[r2SCAN+rVV10] cubic double perovskite Cs₂AgCrBr₆: net spin moment = 0.0 μB per atom
[r²SCAN] LaNiCu₃Zn in P6̄m2: B0 = 109 GPa
[r2SCAN+U] RbCoO₂ in Pbca: theoretical density = 4.47 g/cc; vs lab value: density 4.46 g/cm³ (orthorhombic, powder, directly measured, not X-ray density)
[r²SCAN] CaMg3Cd2P4 in P-3m1: theoretical density = 3.67 g/cc, formation energy ΔEcp relative to the most competing phases = 13 meV atom⁻¹, cohesive energy of the solid = 3.05 eV atom⁻¹